Computed values

compound & symmetry & case & theory & remark & result \\
\hline
otherwise hydrogen-terminated Ge(111) surface & - & reaction Br* + H* → HBr(g) (recombinative desorption) at two neighbouring top atoms (Ge-Br and Sn-H), 1.25 nm² supercell & rev-vdW-DF2//r2SCAN+rVV10 & not checked against measurements & E$_{rxn}$ to fully separated products 1.71 eV \\
bare Ru(0001) & - & band of the up-and-down vibration of H bonded to three Ru (the higher in wavenumber of 2 such; 3 modes per cell) at the reacting site after the step SiH2* → SiH* + H* (earlier: SiH4 dissociates at its bond to H, then the fragment gives H to the face), 1.0 nm² cell & r2SCAN+rVV10 & such values missed their lab check in r2SCAN+rVV10; one H had left the Si atom beforehand, which the equation doesn't show; the product may have lower forms & harmonic wave number of the lowest-energy mode in the band 1203 1/cm; harmonic wavenumber of the highest mode in the band 1225 1/cm \\
the gas-phase abstraction Ir(EtCp)(CO)2 + H → Ir(cyclo[C(CHCH3)CHCHCHCH])(CO)2 + H2 & - & - & r2SCAN-D4//ωB97X-D3(BJ) & the same calculation in ωB97M-V missed its lab check on transition metals' reaction enthalpies & H(products) − H(reactants) at 298 K -83.9 kJ mol⁻¹ \\
N$_{2}$OSi$_{2}$ & Cmc2$_{1}$ & defect pair of a substitutional Al impurity at the Si site and a substitutional F impurity at the O site, charge -1, spin 1/2, about C1 symmetry, nucleus: N with 2 Si at 1.69 to 1.70 Å and 1 Al at 1.87 Å, 3.72 Å from the atom with the most spin & PBEsol on HSE06 geometries & this charge is never the stable one & a$_{iso}$(¹⁴N) 18.2 MHz; ¹⁴N anisotropic hyperfine constant b (A∥ = a + 2b) 1.50 MHz; ¹⁴N quadrupole coupling constant e²qQ/h -1.73 MHz; spin density integrated over the atom's Voronoi cell 0.041 electrons \\